* a free-standing (100) film of 8 cation layers cut from tetragonal (P42/nmc) ZrO2, indexed on a 3.6 × 3.6 × 5.2 Å cell, with 1 × (O replaced by 2 F) on each face per 37 Å² cell: r2SCAN on r2SCAN+rVV10 geometries (remark: not checked against measurements; it may have no barrier to the lower form; only metastable) surface energy (mean of both faces, relative to the crystal and free HF and H2O at 0 K) 0.3 J/m², energy relative to the bulk monoclinic (P21/c) phase and free HF and H2O at 0 K 169.9 meV per cation, magnitude of the difference between its faces' vacuum levels 0.00 eV
* reaction [Mg(OH)$_{2}$(H$_{2}$O)$_{4}$] (distorted octahedral, S = 0) → [Mg(OH)$_{2}$(H$_{2}$O)$_{3}$] (trigonal bipyramidal, S = 0) in water, reaction balanced with liquid water: PBE0-D3(BJ)/SMD//B3LYP-D4 with no outer waters (remark: not checked against measurements) standard Gibbs energy change at 25 °C -13.5 kJ/mol
* the aqueous cleavage of the Si-O bond of Si(OSiH3)(OH)2-OSiH3 (a cluster model of SiO2) by HF with HCl, 3 further explicit waters, etchant at 1 mol/L, its parts already together, associative path: LC-ωPBE-D3(BJ)/SMD//B3LYP-D4 (remark: this method missed its lab check) Gibbs energy barrier at 25 °C (largest rise from the reactants or any minimum reached first) 64.2 kJ/mol, log10 of the Eyring rate per bond in s⁻¹ (25 °C, 1 mol/L of preassociated etchant) 1.5
* gaseous IrHF3, name: trifluorohydridoiridium: binary-encounter-Bethe (BEB) theory on Hartree-Fock orbitals with an ωB97M-V threshold (remark: not checked against measurements; its ionization threshold is unsure; Hartree-Fock's electronic state may differ from DFT's) total electron-impact ionization cross section at 100 eV 7.57 Å², total electron-impact ionization cross section at 200 eV 6.93 Å², total electron-impact ionization cross section at 500 eV 4.57 Å², total electron-impact ionization cross section at 1000 eV 2.91 Å²
* diamond cubic Si [Fd-3m], Au on Si's site next to interstitial H, charge -2, C3v symmetry: RPBE at r2SCAN's lattice bond length H-Au (at the defect, 64-site cell, one k-point) 1.643 Å
* rearranged configuration of the OH-covered amorphous Al$_{2}$O$_{3}$ surface after exchange of 0.9 OH groups per nm² for Br, reaction OH(surface) + HBr(g) → Br(surface) + H2O(g), 1.11 nm² supercell: rev-vdW-DF2//r2SCAN+rVV10 (remark: not checked against measurements; one patch of a glass that a learned potential made) mean reaction energy (from zero up to this coverage) -0.31 eV
* beta-Ga$_{2}$O$_{3}$ [C2/m], Vac$_{\mathrm{Ga}}$–Vac$_{\mathrm{O}}$ center, lowest-energy configuration for each charge state: HSE06 hybrid DFT (remark: not checked against measurements) transition level above valence band (0/-1) 1.88 eV, pressure coefficient of the transition level's height above the valence band (0/-1) 17 meV/GPa, pressure coefficient of the transition level's depth below the conduction band (0/-1) 29 meV/GPa
* the gas-phase reaction Cr(PF3)4 → Cr(PF3)3 + PF3: r2SCAN-D4//PBE0-D3(BJ) (remark: this method missed its lab check; a ground state's spin is unsure) bond dissociation enthalpy at 298 K 162.7 kJ/mol
* the gas-phase ion-pair formation e⁻ + Ta(NtBu)Cl → TaCl⁻ + NtBu⁺ (rearranged) + e⁻: PBE0-D3(BJ)//ωB97X-D3(BJ) (remark: not checked against measurements; includes a large, rough spin-orbit shift) thermochemical threshold energy at 0 K 10.67 eV
* gaseous CoCp(CO)(N2), name: carbonyl(cyclopentadienyl)(dinitrogen)cobalt: binary-encounter-Bethe (BEB) theory on Hartree-Fock orbitals with an ωB97M-V threshold (remark: not checked against measurements; its ionization threshold is unsure; Hartree-Fock's electronic state may differ from DFT's; a ground state's spin is unsure) peak total electron-impact ionization cross section 18.5 Å², electron energy at the peak of the ionization cross section 89 eV
* fcc Cu Σ3(111)[1-10] symmetrical tilt grain boundary with P solute, X_Cu substitutional at the GB, distance to GB plane 2.1 Å, one X atom per 0.66 nm²: r2SCAN meta-GGA (remark: this method missed its lab check) segregation energy from a substitutional site in bulk Cu (negative if bound) -0.01 eV
* rhombohedral HfO$_{2}$ (111) slab model (space group R3, No. 146, 5 cation layers, no substrate), indexed on a 5.1 × 5.1 × 5.1 Å cell, at -1.5% biaxial strain, bare, faces named by its polarization as cut: r2SCAN+rVV10 (remark: not checked against measurements; the film left that phase as it relaxed, and what it became depends on the search) excess stress per face along the cell's 7.03 Å edge (positive if tensile) 6.39 N/m, excess stress per face perpendicular to the cell's 7.03 Å edge (positive if tensile) 6.76 N/m, magnitude of the shear excess stress per face along the cell's 7.03 Å edge 0.38 N/m
* TiO$_{2}$ (rutile), (110) film clamped to the lattice of RhO2, space group Cmm2, the ideal rutile cell's axes a ≤ b: DFT (PBEsol) (remark: the same calculation in r2SCAN+rVV10 missed its lab check; the cell is polar, so this may be a frozen ferroelectric's response; r2SCAN+rVV10 missed a lab check of how strain shifts anatase's soft mode; undoped rutile TiO2 comes out much too soft) soft-mode frequency along a 131 cm-1, soft-mode frequency along b 131 cm-1, soft-mode frequency along c 160 cm-1, soft-mode share of the ionic permittivity along a 0.65, soft-mode share of the ionic permittivity along b 0.65, soft-mode share of the ionic permittivity along c 0.20
* EI fragmentation pathway HfBr + e⁻ → Hf⁺ + Br + 2e⁻ (gas phase): CCSD(T)//ωB97X-D3(BJ) (remark: not checked against measurements; includes a large, rough spin-orbit shift; an atom's spin-orbit lowering may be too small) thermochemical threshold energy at 0 K 10.81 eV
* C [Fd-3m], Sb on C's site, net spin 0 μB at charge +1 and 1 μB at charge 0: HSE06 hybrid DFT (remark: such energies were too low in their lab check) vertical emission energy if radiative (electron capture at charge +1) 0.07 eV, vertical photoionization energy (electron release from charge 0) 0.39 eV, vertical emission energy if radiative (hole capture at charge 0) 4.90 eV, vertical photoionization energy (hole release from charge +1) 5.23 eV
* Ir [Fm-3m], N$_{\mathrm{i}}$, most favorable position, N 4-fold coordinated by Ir: r2SCAN meta-GGA (remark: rough, from a coarse k-mesh) relaxation volume 11.4 Å³
* distorted, bare (100) slab of cubic TaN, surface Ta atom (bonded to 5 N, and to Cl of the adsorbate; 0.5 Å below the adsorbate-free surface's top heavy atom) beside reacted SiMe3Cl (split into C3H9Si (on Ta) and Cl (on Ta)), surface coverage 0.65 nm⁻²: RPBE ΔSCF on r2SCAN+rVV10 geometries (remark: its lab check passed, but had no case like this; the thin slab distorts; the surface is metastable, as it has a lower form; the slab is probably too thin, so it may be 0.4 eV off; other products may be lower) core-level Ta 4f7/2 binding-energy shift (relative to the substrate's own line) -0.02 eV
* MoCl$_{3}$(OH)(H$_{2}$O)$_{2}$⁻ (aq), quartet state, octahedral geometry: B3LYP-D4/C-PCM with 12 explicit outer waters mean bond length from Mo to Cl 2.488 Å, mean bond length from Mo to hydroxide 2.055 Å, mean bond length from Mo to water 2.188 Å, number of hydrogen bonds donated to the outer waters 5, number of hydrogen bonds accepted from the outer waters 6
* Ga–Sb bond cleavage in GaCl$_{2}$(H$_{2}$O)-SbH$_{2}$ (a cluster model of GaSb) by HBr in aqueous solution, +3 explicit H2O, [preassociated etchant] = 1 M, direct path, no adduct, not the lowest found: ωB97M-V/C-PCM//B3LYP-D4 (remark: this method missed its lab check; a structure keeps a stray imaginary mode; the vibrations don't confirm a saddle; the metal has fewer neighbors than in many solids, so may react far more easily than its film; the metal may hold too few waters; ωB97M-V's barriers on metals are below measured ones) Gibbs energy barrier at 25 °C (largest rise from the reactants or any minimum reached first) 80.4 kJ/mol
* amorphous In-Ga oxide (In:Ga = 1:2), O atom (bonded to 2 In and 1 Ga; 2.90 Å from the defect) at an O vacancy (charge 0; the missing O was bonded to 4 In; nearest metals In at 1.9 Å, In at 2.1 Å, In at 2.2 Å, Ga at 3.3 Å and In at 3.6 Å): r2SCAN meta-GGA (remark: such values missed their lab check; a learned potential made the glass) quadrupole coupling C_Q of ¹⁷O 5.02 MHz, field-gradient asymmetry η 0.30
* decomposition of chemisorbed or physisorbed AlH$_{2}$Cl to surface-bound AlH$_{2}$ and Cl on Al/Sc-terminated Al$_{3}$Sc(111): rev-vdW-DF2 (remark: this method missed its lab check; the saddle has no imaginary mode on a rigid slab) activation barrier from the adsorbed reactant 0.04 eV, energy of the transition state relative to the gas-phase reactant -1.67 eV
* pristine NiSi(010) in the Pnma setting with b as the smallest lattice parameter, Mo atom (bonded to 2 O and 2 Cl, and to 2 Si and 2 Ni of the surface) of intact adsorbed MoO2Cl2, surface coverage 0.89 nm⁻²: r2SCAN ΔSCF on r2SCAN+rVV10 geometries (remark: its lab check passed, but had no case like this; the thin slab distorts; the surface is metastable, as it has a lower form; its calibration, in a metal, may not carry over; less sure for a transition metal in a compound) core-level Mo 3d5/2 binding energy (from the Fermi level, calibrated to one measured line) 228.84 eV
* CH2OH adsorbed on Si-terminated MnP-type RhSi(011) (axes b < a < c): rev-vdW-DF2 (remark: this method missed its lab check) formation energy (against CH4(g), H2O(g) and H2(g)) 0.87 eV
* O3 adsorbed on Ge(100)-(2×1), with one H on each dimer atom, coverage 0.78 per nm², intact: ωB97M-V//r2SCAN+rVV10 (remark: not checked against measurements; at best metastable, as a reacted form is lower in r2SCAN+rVV10; a bond of the surface opens) adsorption energy (negative if bound) -2.45 eV
* the gas-phase dissociation V(vinyl)Cl3⁻ → VCl3 + C2H3⁻: ωB97M-V//ωB97X-D3(BJ) (remark: not checked against measurements; unsure, as CCSD(T) disagrees) dissociation energy at 0 K 4.91 eV
* CCHCCO* dissociation into CCHC* and CO* on Ru(10-11): r2SCAN+rVV10//rev-vdW-DF2 (remark: the same calculation in rev-vdW-DF2 missed its lab check) activation barrier from the adsorbed reactant 0.37 eV
* amorphous In-Ga-Zn oxide (In:Ga:Zn = 4:2:3), O atom (bonded to 3 In; 2.65 Å from the defect) at interstitial H (charge +1; as a hydroxyl; nearest metals In at 2.6 Å, In at 2.6 Å, In at 2.7 Å, Ga at 2.8 Å and In at 3.0 Å): r2SCAN meta-GGA (remark: not checked against measurements; a learned potential made the glass; without the cell's charged background, about 0.2 eV higher per unit of positive charge; with the core hole its sign may differ) initial-state O 1s binding-energy shift (relative to its element's mean in the defect-free film) -0.18 eV, initial-state O 1s binding-energy shift (relative to the same atom without the defect) 0.15 eV
* PtSi [Pnma], self-supporting film (orientation (010), thickness 0.18 nm), 1 ML thick: RPBE on rescaled r2SCAN geometries (remark: not checked against measurements; as cut, the layer is separate chains rather than a bonded sheet; partly reconstructed from the ideal cut) excess energy over the bulk crystal (0 K) 1.399 eV/atom, excess energy per nominal surface area (0 K) 1.31 J/m²
* substrate-free film of 5 cation layers cut parallel to (0001) from a wurtzite-type AlN crystal (P63mc), bare, faces named by its polarization as cut: r2SCAN+rVV10 (remark: not checked against measurements; the film left that phase as it relaxed, and what it became depends on the search) mean bond length of N bound to 3 cations (at the polarization's negative face) 1.79 Å, mean Bader charge of N bound to 3 cations (at the polarization's negative face) -2.40 e
* amorphous In-Ga mixed oxide with a molar In-to-Ga ratio of 1:1, In atom (neighbours O at 2.07, 2.13, 2.13 and 2.18 Å; nearest metal Ga at 2.95 Å; 1.92 Å from the defect) at an O vacancy (charge +1; the missing O was bonded to 2 In and 1 Ga; nearest metals Ga at 1.7 Å, In at 1.9 Å, In at 2.7 Å, Ga at 3.1 Å and Ga at 3.2 Å): HSE06 on r2SCAN geometries (remark: not checked against measurements; a learned potential made the glass; this method's Ga and In couplings were 30 to 70% too small in two measured radicals; the isotropic part lacks core polarization; this form is never the stable one in HSE06) isotropic ¹¹⁵In hyperfine coupling 1390 MHz, principal ¹¹⁵In hyperfine value (smallest in size) 1329 MHz, principal ¹¹⁵In hyperfine value (middle in size) 1330 MHz, principal ¹¹⁵In hyperfine value (largest in size) 1510 MHz
* the first transition state in the aqueous cleavage of the Si-H bond of Si(GeH3)2F-H (a cluster model of SiGe) by HF, 3 further explicit waters, etchant at 1 mol/L, associative path; at this point: Si-F forms and H transfer: ωB97M-V/SMD//B3LYP-D4 Si-H Wiberg bond order (bond to the leaving group) 0.92, intrinsic atomic orbital charge on the central Si 0.82 e, intrinsic atomic orbital charge on the leaving H -0.15 e, Si-F Wiberg bond order (forming bond) 0.14
* the coincidence interface of Al(111) with Al2-terminated α-Al2O3(0001), matched at 3:1 surface cells, rotated by 30°, Al2O3 strained by 2.8% and 2.8%: r2SCAN meta-GGA (remark: this method missed its lab check; an idealized interface; the interface's composition is only metastable) work of adhesion 2.06 J/m²